Formula  expt.  Theory  Result
rock salt barium oxide  a = 5.523 Å (face-centred cubic)  r²SCAN  unit-cell parameter a 5.544 angstrom
tetragonal triuranium silicide  -  r²SCAN  magnetic moment per atom 0.40 μB per atom